Computed values

Task: estimate the PBEsol result for Zr3SeS (Cmcm).
Answer: energy of formation -1.2 eV/atom

Task: estimate the r2SCAN result for a neutral Hg interstitial in CdHg2Zn3Te6 (Cm) (36-atom cell, from the pure elements).
Answer: defect formation energy 1.7 eV

Task: estimate the r2SCAN result for RuVTi2O6 (R3).
Answer: density of states within about 0.4 eV of the Fermi level 0.412 states/eV per atom, spin polarisation near the Fermi level 69.88 % and largest spin moment on one atom 1.986 μB

Q: What does HSE06 give for Co substituting for Al in Hf3AlN (Cmcm) (1 in 6)?
A: The density of states within about 0.4 eV of the Fermi level is 0.408 states/eV per atom.

Q: What does LDA give for Al4Rh3 (R-3m) (remark: doubtful: it includes the strain energy of another functional's geometry)?
A: The energy of formation is -0.9 eV/atom.

Task: estimate the r2SCAN result for Fr4AuCl3 (Cmmm).
Answer: lattice constant a 10.22 Å, lattice constant b 14.42 Å and lattice constant c 5.085 Å

Task: estimate the r2SCAN result for Pd2PtTe3Se3(11-20) surface (P3m1) (7.8 Å thin film).
Answer: work function 4.9 eV

Q: What does r2SCAN give for a Zn_{Fe} center in FeAcSrO4 (I4mm) (1 in every 5 substituted)?
A: The lattice constant a is 3.864 Å, the lattice constant c is 13.22 Å, the mean distance from the doped site to its 4 nearest neighbours is 2.007 Å and the change in volume per atom is -0.330 %.

Task: estimate the PBEsol result for a neutral V_{Ti} center (site 4 of 4) in Ti7CN6 (C2/m) (42-atom cell, chemical potentials of the pure elements).
Answer: defect formation energy 3.7 eV

Task: estimate the optB86b-vdW result for GaCo6Fe5(0 0 1) surface (Immm) (17.9 Å thin film).
Answer: work function 5.1 eV

Q: What does HSE06 give for the (11-20) surface of NiAs-type MgTe (P63/mmc) (6.3 Å film)?
A: The electron affinity is 4.3 eV.

Q: What does HSE06 give for a neutral V_{O} center (site 4 of 6) in LuCa4B3O10 (Cm) (simulation box of 36 atoms)?
A: The mean outward shift of the defect site's first shell of neighbours is -0.181 Å and the largest shift of a host atom is 0.222 Å.